Task: estimate the r2SCAN+D3(BJ) result for trigonal AlAsGeSe in P3m1.
Answer: ΔHf -0.5 eV atom⁻¹

Task: estimate the DFT-PBEsol result for orthorhombic BAl3P3As in Pmm2.
Answer: ΔHf -0.3 eV atom⁻¹

Q: What does DFT-HSE06 give for Ti2AuB2 in Cmmm (remark: doubtful: it includes the strain energy of another functional's geometry)?
A: The ΔHf is -0.8 eV atom⁻¹.

Task: estimate the PET-MAD-S 1.6 (machine-learned potential) result for AgI3 in R-3m.
Answer: ΔHf -0.3 eV atom⁻¹

Q: What does PET-MAD-S 1.6 (machine-learned potential) give for trigonal Ca2PbS3 in P-3m1?
A: The ΔHf is -1.9 eV atom⁻¹.

Task: estimate the DFT-PBEsol result for orthorhombic Mg2SO in Cmmm.
Answer: ΔHf -2.0 eV atom⁻¹

Q: What does DFT-r2SCAN give for tetragonal ordered Cd0.5Hg0.25Zn0.25Se in P-4m2?
A: The ΔHf is -0.6 eV atom⁻¹.

Task: estimate the SCAN result for tetragonal In3AuSb4 in I-42m (remark: doubtful: it includes the strain energy of another functional's geometry).
Answer: ΔHf -0.1 eV atom⁻¹

Task: estimate the DFT (LDA) result for HfRh2Zn in Fm-3m (remark: doubtful: it includes the strain energy of another functional's geometry).
Answer: ΔHf -0.8 eV atom⁻¹

Task: estimate the SOGGA result for monoclinic Hg3NBr3 in Pm.
Answer: ΔHf -0.1 eV atom⁻¹

Q: What does DFT-r2SCAN give for CaCd2In in Fm-3m?
A: The ΔHf is -0.3 eV atom⁻¹.

Q: What does DFT-PBEsol give for Ga2Te5 in I4/m?
A: The ΔHf is -0.2 eV atom⁻¹.

Task: estimate the DFT-PBEsol result for MgZn7S6O2 in P3m1.
Answer: ΔHf -1.0 eV atom⁻¹

Task: estimate the DFT (LDA) result for trigonal HfAlSi in P3212 (remark: doubtful: it includes the strain energy of another functional's geometry).
Answer: ΔHf -0.3 eV atom⁻¹

Task: estimate the DFT-HSE06 result for MgRh2B2 in I4/mmm (remark: doubtful: it includes the strain energy of another functional's geometry).
Answer: ΔHf -0.6 eV atom⁻¹

Task: estimate the DFT-HSE06 result for hexagonal Rh3Sb in P63/mmc (remark: doubtful: it includes the strain energy of another functional's geometry).
Answer: ΔHf -0.4 eV atom⁻¹